TaPt (space group P4/nmm), Co substituting for Pt, 1 in 16 | PBEsol | density of electronic states g(E) within roughly 0.4 eV on either side of the Fermi level: 0.524 states/eV per atom
Ta2Fe3Ga (space group P63/mmc), lead on the gallium site (Pb_Ga), 1-in-6 replacement | PBEsol | substitutional energy: 2.97 eV
K2AgVSe4 (space group Fddd), (100) facet, 4.4 Å thin film | r²SCAN | surface energy γ: 0.71 J/m²
SnS2 (space group R-3m), sheet, 2 layers | HSE06+D3 | calculated Eg (direct): 2.703 eV | reciprocal of the direction-averaged inverse hole effective mass: 0.476 m0; vs experiment: bulk SnS2 (CdI2 type (C6), P-3m1): smallest direct gap = 2.88 eV (direct transition, optical absorption)
Sn2CN2O (space group Pccn) | LDA | calculated maximum gap around the Fermi energy: 1.144 eV | calculated highest occupied to lowest unoccupied eigenvalue gap: 1.144 eV
La4Pd2Ag5 (space group P-1), neutral vacancy on the silver sublattice (V_Ag) (site 3 of 3), 33-atom supercell | PBEsol | density of electronic states g(E) within roughly 0.4 eV on either side of the Fermi level: 0.701 states/eV per atom
Zn3Al2Te6 (space group R3) | r²SCAN | formation energy: -0.56 eV/atom
IrCuAl2 (space group Fm-3m), lead on the aluminum site (Pb_Al), 1-in-16 replacement | r²SCAN+SOC | density of electronic states g(E) within roughly 0.4 eV on either side of the Fermi level: 0.357 states/eV per atom
Mn3IrSi (space group P213), (001) facet, 12.5 Å thin film | PBEsol (remark: doubtful) | density of electronic states g(E) within roughly 0.2 eV on either side of the Fermi level: 0.816 states/eV per atom | spin polarisation in the vicinity of the Fermi level: 14.06 % | maximum site-projected spin moment: 3.580 μB
Ti3InAl2 (space group P4/mmm), (110) surface, 6.1 Å film | HSE06 (remark: doubtful: it includes the strain energy of another functional's geometry) | surface energy γ: 1.75 J/m²
Pt4Pd5Ge4 (space group I4/m) | HISS | density of electronic states g(E) within roughly 0.4 eV on either side of the Fermi level: 0.225 states/eV per atom
Cd4HgO5 (space group I4/m), (001) facet, 9.4 Å thin film | HSE06 (remark: doubtful) | calculated energy gap: 0.53 eV
Ti5Nb4 (space group Fmmm) | r²SCAN+D3(BJ) | density of electronic states g(E) within roughly 0.4 eV on either side of the Fermi level: 1.540 states/eV per atom
LaPtInGa2 (space group P4/nmm), (100) surface, 4.4 Å film | HSE06 (remark: doubtful: it includes the strain energy of another functional's geometry) | surface energy γ: 1.06 J/m²
ilmenite-type ZnSnO3 (space group R-3), Mg substituting for Sn, 1 in 8 | r²SCAN | cell length a: 5.269 Å | c lattice constant: 14.03 Å | average distance from the impurity site to the 6 nearest atoms: 2.118 Å | change in average atomic volume: -1.372 %
Sn2HgBi2 (space group P-1), (001) facet, 5.7 Å thin film | HSE06 | vacuum work function: 4.28 eV